{"compound": "wet chemical oxidation of the Si-Ge bond in SiGe (cluster model Si(GeH3)(OH)2-GeH3) by HO2⁻ in water", "system": "no further explicit waters, etchant at 1 mol/L, multistep oxidation", "method": "ωB97M-V/SMD//B3LYP-D4", "remark": "this method missed its lab check; with so few waters the separated reactants lie too high, so the etchant seems too reactive", "electronic energy of the pre-reaction complex with respect to the separated reactants [kJ/mol]": -74.5, "electronic energy of the first transition state (Si–O bond formation with hydrogen transfer) with respect to the isolated reactants [kJ/mol]": -48.9, "relative electronic energy of the adduct intermediate (separated reactants set to zero) [kJ/mol]": -90.2, "relative electronic energy of TS2 (Ge-O forming, Si-Ge breaking, O-O breaking, H transfer) vs. separated reactants [kJ/mol]": -61.0, "relative electronic energy of the product complex (separated reactants set to zero) [kJ/mol]": -545.0}
{"compound": "an Al vacancy near the interface of SiO2 on the polar faces of Al0.25Ga0.75N", "system": "3.9 Å into the Al0.25Ga0.75N from interface 2, the N face, (000-1), of Al0.25Ga0.75N against SiO2, at a site bonded to 4 N", "method": "r²SCAN", "remark": "one site in one model; not converged with the cell's size; the same calculation in HSE06 missed its lab check", "effective U for charge state -1 [eV]": -0.13}
{"compound": "first intermediate of the wet-etch step in which aqueous HF2⁻ breaks the Si-Si bond of SiH(SiH3)2-SiH3 (cluster model of silicon)", "system": "2 further explicit waters, etchant at 1 mol/L, associative path; at this point: adduct", "method": "ωB97M-V/SMD//B3LYP-D4", "Wiberg bond index of the Si–Si bond to the leaving group": 0.80, "IAO partial charge of the central Si [e]": 0.35, "net atomic charge of the leaving Si from IAO population analysis [e]": 0.18, "Si-F WBO (newly formed bond)": 0.26}
{"compound": "aqueous cleavage of the Hf-O bond of Hf(OH)3-OY(OH)2(H2O) (a cluster model of doped or mixed HfO2) by water", "system": "3 further explicit waters, in pure water, hydrolysis", "method": "r2SCAN-D4/SMD//B3LYP-D4", "remark": "this method missed its lab check; includes the metal's uptake of water; the metal may hold too few waters; forms with a further bridge, which can be much lower, were left out", "Gibbs free energy of activation for Hf–O bond cleavage at 25 °C relative to the separated reactants [kJ/mol]": -60.6, "Gibbs free energy change from the separated reactants to the product complex at 25 °C [kJ/mol]": -80.5}
{"compound": "polar Pca2₁ phase of Hf0.5Zr0.5O2 with 12.5 cat.% Ti", "system": "(001) film at -2% biaxial strain, one quasi-random Hf14Zr14Ti4O64 cell", "method": "r2SCAN+rVV10", "remark": "not checked against measurements", "calculated electronic band gap (counting any defect levels) [eV]": 3.39}
{"compound": "hydroxylated monoclinic-phase HfO2 (-111), OH site density 2.3 per nm² terminal plus 2.3 per nm² bridging", "system": "reaction O-Si(OEt)3* + H2O → O-Si(OH)(OEt)2* + EtOH (co-reactant's ligand exchange; following O-H* + Si(OEt)4 → O-Si(OEt)3* + EtOH; the grafted Si is bonded to two O of the surface), 1.31 nm² cell", "method": "ωB97M-V//r2SCAN+rVV10", "remark": "not checked against measurements; other bonds change too", "reaction energy from separated reactants to separated products [eV]": 0.36, "ΔE_rxn from the separated reactants to the adsorbed products, prior to desorption [eV]": -0.06, "energy required to desorb the gaseous product [eV]": 0.42}
{"compound": "diamond-cubic Ge", "space_group": "Fd-3m, no. 227", "system": "palladium at a substitutional site (PdGe), net spin 1 μB at charge -1 and 0 μB at charge -2", "method": "DD-r2SCAN", "remark": "the spin is unsure; such values missed their lab check", "E_abs for electron photoemission to the conduction band from q = -2 (vertical) [eV]": 0.15, "vertical emission energy for radiative hole capture at charge state -2 [eV]": 0.56}
{"compound": "amorphous mixed oxide of indium, gallium and zinc in the atomic proportions 2:3:1", "system": "O atom (neighbours Ga at 1.83 Å (which has 4 O), Ga at 1.94 Å (5 O), Zn at 2.25 Å (5 O), In at 2.38 Å (6 O); 2.39 Å from the defect) at an O vacancy (charge +2; the missing O was bonded to 2 Ga and 1 Zn; nearest metals Zn at 1.6 Å, Ga at 2.4 Å, Ga at 2.7 Å, Zn at 3.5 Å and Ga at 3.5 Å), 1 eV broadening, energy scale calibrated to ZnO's measured peak", "method": "r2SCAN with half a core hole", "remark": "such values missed their lab check; a learned potential made the glass", "oxygen K-edge XAS onset (0.25 Mb cross-section threshold) [eV]": 532.23, "center of gravity of the O K-edge absorption from 528 to 548 eV [eV]": 538.93, "O K-edge NEXAFS peak position (1st of 3) [eV]": 534.5, "position of the 2nd of 3 oxygen K-edge absorption peaks [eV]": 538.7, "energy of the 3rd of 3 absorption maxima at the oxygen K edge [eV]": 543.8}
{"compound": "amorphous SiO2 structure of typical density obtained via bond-switching moves", "system": "reaction Si-O + HCl → Si-Cl + H-O of one molecule with one Si-O bond, at one 1.61 Å bond picked as typical, with the attacked Si bonded to 4 O, and the leaving O to 2 Si at an angle of 146° to the bond", "method": "rev-vdW-DF2 on r2SCAN+rVV10 geometries", "remark": "barely checked against measurements; the glass is a bond-switching model; probably about 0.2 eV too low, to judge by coupled cluster on molecules; the attacked bond doesn't fully break", "barrier height ΔE‡ relative to the infinitely separated molecule and glass [eV]": 1.81, "E_act with respect to the molecule's most favorable state next to the bond [eV]": 1.00}
{"compound": "wurtzite GaN", "system": "complex formed by beryllium on the gallium site and arsenic on the nitrogen site (BeGa–AsN), in its lowest form at each charge", "method": "HSE", "remark": "not checked against measurements", "trace of the relaxation volume tensor for q = +1, EF at the VBM [Å^3]": 9.0, "charge-state +1 relaxation volume, Fermi level pinned to the conduction band edge [Å^3]": 15.1, "sensitivity of the defect formation energy to biaxial tensile strain in the (001) plane, charge state +1, electron chemical potential at the VBM [meV/%]": -117, "rate of change of the formation energy with uniaxial-stress tensile strain along [100], q = +1, Fermi energy at the valence band edge, lowest value over orientations [meV/%]": -137, "max. dE_f/dε over orientations (uniaxial stress ∥ [100], tensile ε > 0, q = +1, EF = E_VBM) [meV/%]": 78}
{"compound": "aqueous conversion of [NiF(H2O)5]²⁺ (octahedral, doublet) to [Ni(HF)(OH)(H2O)4]²⁺ (octahedral, quartet)", "system": "balanced by liquid water", "method": "LC-ωPBE-D3(BJ)/SMD//B3LYP-D4 with no outer waters", "remark": "not checked against measurements", "standard Gibbs energy change at 25 °C [kJ/mol]": 15.5}
{"compound": "gaseous Cu(hfac)2", "system": "name: bis(hexafluoroacetylacetonato)copper", "method": "ωB97M-V without VV10//ωB97X-D3(BJ)", "remark": "not checked against measurements", "orientationally averaged static electronic polarizability [Å^3]": 25.9}